DFT results

triclinic Au1 Lu4 O36 Ta11 [#2] by r2SCAN meta-GGA => density 9.14 g/cm^3, energy relative to the most stable decomposition products 45 meV per atom, cohesive energy 7.09 eV/atom
monoclinic O5 P2(10-1) slab [#15] by r2SCAN meta-GGA => VBM depth below vacuum 8.61 eV
tetragonal Ba4 Cd4 F1 H1 Nd4 [#82] by r²SCAN+rVV10 (remark: 4f moments left out; the magnetic order is undecided) => magnitude of the spin polarisation of the Fermi-level density of states 11 %
triclinic Ag1 Cu3 In4 Te8 [#1] by r²SCAN+rVV10 => E<sub>f</sub> -0.33 eV/atom
rhombohedral Cd12 H1 Li1 Te15 Zn3 [#160] by HSEsol => density 5.68 g/cm^3, energy relative to the most stable decomposition products 61 meV per atom
cubic Ba2 O6 Pa1 Sc1 [#225] by r2SCAN meta-GGA => mean atomic volume 15.7 Å³/atom
triclinic S18 Sb11(10-1) slab [#1] by r2SCAN meta-GGA => r2SCAN E<sub>ads</sub>(H<sub>2</sub>O, molecular) -0.42 eV
ErCuO2 [R-3m] by r2SCAN meta-GGA => modulus of elasticity in shear 38 GPa, E 106 GPa
tetragonal Br8 O7 Pr8 [#115] by r²SCAN+rVV10 => density 6.33 g/cm^3, energy relative to the most stable decomposition products 0 meV per atom
half-Heusler YPdSb [F-43m] by r2SCAN meta-GGA => density 7.40 g/cm^3, energy relative to the most stable decomposition products -140 meV per atom, cohesive energy 4.83 eV/atom
tetragonal Ag2 Be1 Sn1 Te4 [#121] by PET-MAD corrected by r²SCAN+rVV10, by classical dynamics (remark: an upper limit) => base-10 logarithm of the tracer self-diffusion coefficient of silver at 600 K with no defects introduced (value or upper bound) -8.10 log₁₀ of cm²/s
MgZn3O4 [Cm] by r2SCAN meta-GGA => density 5.00 g/cm^3, energy relative to the most stable decomposition products 25 meV per atom, cohesive energy 4.13 eV/atom
trigonal Al1 Cu1 Li1(01-11) slab [#156] by r2SCAN meta-GGA => surface energy per unit area 1.08 J/m^2
orthorhombic Cl3 K1 Sn1(011) slab [#33] by r²SCAN+rVV10 => surface energy per unit area 0.21 J/m^2
triclinic Al3 Be12 Mg12 P47 Si22 [#1] by LAK => energy relative to the most stable decomposition products 91 meV per atom
monoclinic B2 Cu5 Ge31 Ni27 [#6] by r2SCAN meta-GGA => density 7.98 g/cm^3, energy relative to the most stable decomposition products 67 meV per atom, cohesive energy 4.43 eV/atom, density of states at the Fermi level 0.36 per eV per atom
Al5Cr2V5O18 [P-3], (01-14) surface by r2SCAN meta-GGA => surface energy per unit area 1.50 J/m^2
cubic Al1 B31 N32(110) slab [#215] by r2SCAN meta-GGA => surface energy per unit area 2.81 J/m^2
tetragonal Co4 N5 Zn3 [#119] by r2SCAN meta-GGA => mean atomic volume 11.2 Å³/atom
tetragonal Co1 Ga2 N3(100) slab [#115] by r2SCAN meta-GGA => surface energy per unit area 1.83 J/m^2
orthorhombic Co5 Pt4 [#63] by r2SCAN meta-GGA => E<sub>f</sub> -0.07 eV/atom
rhombohedral O12 Te2 Ti3(11-20) slab [#148] by r2SCAN meta-GGA => surface energy per unit area 0.89 J/m^2
orthorhombic Cs3 O4 Sb1 [#59] by HSE06 hybrid DFT => theoretical E<sub>g</sub>^dir 4.53 eV
BaSrCu2TeSeF2 [P4/nmm] by HSE06 hybrid DFT => theoretical E<sub>g</sub> 1.98 eV
tetragonal Hf4 N5 Ta1 [#87] by r2SCAN meta-GGA => mean atomic volume 11.4 Å³/atom
Ni45Ag14Ge16 [P-3], (0001) surface, slab: large by r2SCAN meta-GGA => DFT-r2SCAN adsorption energy of atomic carbon 4.84 eV, DFT-r2SCAN CH<sub>3</sub> adsorption energy 1.04 eV, r2SCAN adsorption energy of C relative to that of CH<sub>3</sub> 3.80 eV
tetragonal Co1 Ga2 Sc3(102) slab [#123] by r2SCAN meta-GGA => workfunction 3.62 eV
cubic Ir1 La4 Mg6 Sn6(321) slab [#229] by r2SCAN meta-GGA => surface energy per unit area 1.02 J/m^2
HfCu2 [I4/mmm] by r2SCAN meta-GGA => magnetic moment per atom 0.00 μB/atom
rhombohedral Mo2 O7 Sr1 [#166] by r2SCAN meta-GGA => mean atomic volume 27.4 Å³/atom
orthorhombic Bi2 Fe4 O9(010) slab [#55] by r2SCAN meta-GGA => surface energy per unit area 0.81 J/m^2
trigonal Be24 C9 N6 Sc2 [#162] by r2SCAN meta-GGA => density 2.76 g/cm^3, energy relative to the most stable decomposition products 47 meV per atom, cohesive energy 5.43 eV/atom